Ge(111) with one H bonded to every outermost Ge atom, etch step (*Ge)SiI3 + I(g) → *Ge• + SiI4(g) (I• breaking the last Si-Ge back bond, from the Si side), A = 1.25 nm² per surface cell by r2SCAN+rVV10 (remark: not checked against measurements; without the halogen atom's spin-orbit coupling) => reactant adsorption energy before reaction (negative means binding) -0.42 eV, ΔE (separated reactants → separated products, best site) -0.35 eV
the reaction SiHI3* → SiI3* + H* on Si-terminated hexagonal MoSi2(10-11) by RPBE//rev-vdW-DF2 (remark: the saddle is mainly another motion than the bond's breaking; further bonds break past the saddle) => transition-state energy referenced to the vapor-phase reactant 0.70 eV
CH₂CHCO on Ni(111) by rev-vdW-DF2 => net Bader charge of the adsorbate -0.68 e, adsorption-induced work function change at a coverage of one adsorbate per 0.85 nm² -0.39 eV, highest adsorbate normal-mode frequency (harmonic approximation) 3031 cm-1
amorphous mixed oxide of indium, gallium and zinc in the atomic proportions 1:2:1, 99 O atoms, no defects, quench #6 by r²SCAN (remark: not checked against measurements; a learned potential made the glass) => site-averaged O 1s binding energy shift ΔE_B without final-state effects for the 15 atoms with a first coordination shell of 2 Ga and 1 Zn, relative to the overall O average 0.08 eV, site-averaged O 1s binding energy shift ΔE_B neglecting final-state effects for the 5 atoms with a first coordination shell of 3 Ga, relative to the overall O average 0.24 eV, site-averaged O 1s binding energy shift ΔE_B without final-state effects for the 4 atoms with a first coordination shell of 1 Ga and 2 Zn, relative to the overall O average -0.32 eV, site-averaged O 1s binding energy shift ΔE_B without final-state effects for the 4 atoms with a first coordination shell of 2 In and 1 Ga, relative to the overall O average 0.11 eV, site-averaged initial-state O 1s core-electron binding energy (CEBE) shift in the 2 In + 1 Ga + 1 Zn coordination environment (5 sites, zero at the mean of all O) -0.03 eV, site-averaged O 1s binding energy shift ΔE_B without final-state effects for the 4 atoms with a first coordination shell of 2 In and 2 Zn, relative to the overall O average -0.19 eV
gas-phase reaction MoCl4(NCMe)2 → MoCl4(NCMe) + MeCN, NCMe: acetonitrile by a collision-limit estimate on r2SCAN-D4//PBE0-D3(BJ) (remark: not checked against measurements) => upper limit of log10 k∞ (k∞ in s⁻¹) at 200 °C 12.0
4H-SiC, selenium substituting for carbon, 4H polytype, charge 0, on the C site with 4 Si at 1.88 to 1.90 Å, atom: C with 4 Si at 1.84 to 1.90 Å, 3.2 Å from the defect by HSE06 ΔSCF on r2SCAN geometries (remark: such values missed their lab check) => C 1s binding energy shift with respect to the corresponding site in the pristine bulk 0.31 eV, C 1s XPS chemical shift vs. the mean of all carbon sites in the defect-free crystal 0.29 eV
α-cristobalite SiO₂(101) with a single-silanol density of 4.9 nm⁻², band of the antisymmetric C-H stretch of CH3 bonded to N (the higher in wavenumber of 2 such; 5 modes per cell) at the reacting site before the step O-Mo(NMe2)3* → O-MoH(NMe2)2* + MeN=CH2 (earlier: Mo(NMe2)4 binds at O-H and loses NMe2 as HNMe2), A_cell = 1.6 nm² by r2SCAN+rVV10 (remark: such values missed their lab check in r2SCAN+rVV10) => ω_harm (lowest mode of the band) 3088 cm-1, ν̃_harm of the band's highest-wavenumber component 3117 cm-1
CoAl [#221], triaxial tension, σ_1 = σ_2 = σ_3 by r²SCAN (remark: run without spin, though a magnetic state lies lower at the highest stress) => engineering volume strain ε_V at a direction-averaged linear strain of 0.8% 2.4 %, engineering volume strain ε_V at a direction-averaged linear strain of 2% 6.1 %, engineering volume strain ε_V at a direction-averaged linear strain of 4% 12.5 %, engineering volume strain ε_V at a direction-averaged linear strain of 6% 19.1 %, engineering volume strain ε_V at a direction-averaged linear strain of 8% 26.0 %, engineering volume strain ε_V at a direction-averaged linear strain of 10% 33.1 %